Calculated properties

trigonal zirconium selenide Zr₂Se (space group P3̄m1) (cell parameters taken from Zr₂S) was studied in SevenNet-l3i5 (machine-learned potential) (remark: without LO-TO splitting), where its top zone-centre optical mode equals 256 cm⁻¹.

cubic cesium sodium aluminum fluoride Cs₂NaAlF₆ (space group Fm3̄m) was studied in GAM (remark: without LO-TO splitting), where its top zone-centre optical mode equals 488 cm⁻¹.

Within MACE-MPA-0 (machine-learned potential), tetragonal Zr-Ag-Ga compound Zr₄AgGa (space group I422) (ε_[100] = -0.8%, uniaxial) (remark: without LO-TO splitting) is found to have a top zone-centre optical mode of 155 cm⁻¹.

Within DFT-HSE06, tetragonal manganese boride Mn₂B (space group I4/mcm) ((100) biaxial strain, ε = +2%) (remark: without LO-TO splitting) is found to have a top zone-centre optical mode of 623 cm⁻¹.